Simulation summary

According to r²SCAN on HSE06 geometries, N at an interstitial site in ordered Hf0.5Zr0.5O2 (space group Pc, no. 7) (polar orthorhombic phase, Hf and Zr in alternate (001) planes, charge +2, spin 1/2, about C1 symmetry, nucleus: O with 2 Hf at 2.14 to 2.30 Å, 2 Zr at 2.20 to 2.21 Å and 1 N at 2.36 Å, 2.36 Å from the atom with the most spin) has a ¹⁷O NQCC of -1.34 MHz and a local spin population from Voronoi analysis of 0.038 electrons. At the optB88-vdW//rev-vdW-DF2 level, the CH2CH* → C2H2* + H* step on ruthenium/silicon-terminated CsCl-type RuSi(110) (remark: the same calculation in rev-vdW-DF2 missed its lab check) shows a forward barrier Ea,fwd, referenced to the adsorbed reactant of 0.87 eV. According to r²SCAN+SOC, OsSi (space group Pm-3m) (remark: not checked against measurements) has a total Fermi surface area, summed over both spins of 13.7 Å⁻², an average Fermi velocity of 10.5 ×10⁵ m/s and a N(EF) of 0.118 states/(eV atom). According to rev-vdW-DF2, O adatom overlayer on Ru(10-15) (cell cross-section 1.35 nm^2) (remark: the surface itself rearranges) has a work function of the adsorbate-covered surface at 21.4 per nm² of 6.76 eV and a layer-averaged Bader charge of the adsorbates at a surface density of 21.4 nm⁻² of -0.75 e. According to r²SCAN+rVV10, free-standing 1T-SnS2 monolayer with C at the S site (remark: not checked against measurements) has a formation energy when neutral (from graphite and α-S) of 5.06 eV. At the ωB97M-V//ωB97X-D3(BJ) level, the gas-phase dissociation SiMe(OSiH3) → SiMe + SiH3O (remark: not checked against measurements) shows an energy required to break the bond at T = 0 K of 5.43 eV. At the (RPA+rSE)@PBEsol//r²SCAN+rVV10 level, the reaction O(surface) + 2 HCl(g) → 2 Cl(surface) + H2O(g) on initially bare rutile SnO2(110), after replacing 2.3 O per nm² by 2 Cl each (1.29 nm² cell) (remark: not checked against measurements; sensitive to the slab's thickness) shows a coverage-averaged reaction energy, 0 → this coverage of -1.85 eV. At the HISS level, an H interstitial defect near the Al2O3–GaN(0001) interface (0.8 Å into the GaN from interface 2, the N face, (000-1), of GaN against Al2O3, bonded to 1 N at charge +1, bonded to 3 Al at charge -1, Fermi level at the VBM of GaN, against H2 molecules) (remark: one site in one model; the H stays a proton, with its electrons on the stack's own atoms; not checked against measurements) shows a formation energy (q = 0) of 2.58 eV. At the PBE0-D3(BJ)//ωB97X-D3(BJ) level, the gas-phase dissociative electron attachment e⁻ + GeCl2(SMe2) → GeCl2⁻ + Me2S (remark: not checked against measurements) shows a reaction threshold energy from thermochemistry at 0 K of -0.58 eV. At the scalar-relativistic MP2 level, an isolated pair of neutral Lu and Au atoms (lowest electronic state found, relative to the separate atoms) (remark: not checked against measurements) shows an interatomic potential at 0.45 Å of 7441.9 eV, an interatomic potential at 0.9 Å of 480.3 eV, an interatomic potential at 1 Å of 288.6 eV, an interatomic potential at 1.1 Å of 177.2 eV, an interatomic potential at 1.2 Å of 110.4 eV and an interatomic potential at 1.3 Å of 69.41 eV. At the r²SCAN+rVV10 level, Hf adatom on free-standing 1H-MoSe2 monolayer with a Mo monovacancy (at the saddle point for penetration through the sheet) shows a perpendicular distance from the mid-plane of the sheet of 2.32 angstrom, a Hf Bader charge of 1.63 e, a Hf magnetic moment (Hirshfeld) of 0.55 Bohr magnetons, a total spin moment of the cell of 2 Bohr magnetons, a shortest Hf-Se distance of 2.42 angstrom and a sheet distortion energy (E_dist) of 1.10 eV. According to ωB97M-V//ωB97X-D3(BJ), gaseous ReO3⁻ (anion of: rhenium trioxide) has a spin multiplicity of the ground state of 1. According to HSE06, a Mo-on-Nb substitution in rhombohedral LiNbO3 (space group R3c, no. 161) has a most positive stable charge state of 1 e and a lower end of the stable charge-state range of -2 e. At the PBEsol on HSE06 geometries level, a pair made of N at an interstitial site and O at an interstitial site in 4H-SiC (4H polytype, charge 0, spin 1/2, about Cs symmetry, nucleus: Si with 1 N at 1.72 Å and 3 C at 1.84 to 1.88 Å, 1.72 Å from the atom with the most spin) (remark: this charge is never the stable one; the isotropic part lacks core polarization) shows an isotropic part of the ²⁹Si hyperfine tensor of 8.99 MHz and an axial spin-dipolar term b of the ²⁹Si A-tensor (A∥ = a_iso + 2b) of -0.05 MHz. According to RPBE + transition-state theory with r²SCAN vibrations, a vacant Al site in Al8Mo3 (space group C2/m, no. 12) (unit cell angle β = 101°) (remark: the same calculation in r2SCAN missed its lab check on diffusion in compounds) has a log10 Dd ∥ b (defect diffusivity in cm²/s, T = 300 °C) of -7.9. According to r²SCAN+rVV10//rev-vdW-DF2, an adlayer of EtCp on Si-terminated CoSi2(111) (cell cross-section 1.12 nm^2) (remark: not checked against measurements) has an average formation energy per adsorbate with respect to CH4 and H2 gases, 0.9 adsorbates/nm² of 6.96 eV, an average formation energy per adsorbate with respect to CH4 and H2 gases, 1.8 adsorbates/nm² of 7.08 eV, an average formation energy per adsorbate with respect to CH4 and H2 gases, 2.7 adsorbates/nm² of 7.11 eV and an average formation energy per adsorbate with respect to CH4 and H2 gases, 3.6 adsorbates/nm² of 7.42 eV.